formula & space group & system & theory & remark & work function [eV] \\
\hline
Hf2TiTe6 & R-3 & sheet, 2 layers & r2SCAN+D3(BJ) & doubtful & 4.9 \\
V3C & Pnma & (010) surface, 9.8 Å film & hybrid DFT (HSE06) & - & 4.0 \\
TaHf2S5Te & #8 & 2D slab, 2-layer slab & DFT (LDA) & doubtful & 5.1 \\
Ca6AuSb2 & P-62m & (10-10) surface, 14.2 Å film & DFT (r2SCAN) & - & 2.7 \\
In3Pd2Ca2(110) surface & #12 & d_slab = 8.0 Å & MGGAC & - & 3.2 \\
Co2NbSc(110) surface & #123 & d_slab = 4.3 Å & DFT (r2SCAN) & doubtful & 3.8 \\
Mo2W2V7(001) surface & #12 & d_slab = 11.4 Å & r2SCAN+rVV10 & - & 4.2 \\
InGeTe & #166 & 2D slab, 2-layer slab & PBEsol+D3(BJ) & doubtful & 4.8 \\